Calculated properties

Al7GaP2As6 (space group Imm2)
functional: PBEsol
calculated density: 3.592 g/cc
mean nearest-neighbor separation: 2.416 Å
unit-cell parameter a: 7.954 Å
lattice parameter b: 7.956 Å
length of lattice vector c: 11.25 Å
average distance from Ga to its 4 nearest neighbors: 2.434 Å

TiAl (space group P-6m2)
functional: PBE
remark: doubtful: it includes the strain energy of another functional's geometry
ΔHf: -0.25 eV atom⁻¹
experiment: TiAl (P4/mmm): formation enthalpy = -75 kJ/mol, or -0.389 eV/atom (298 K)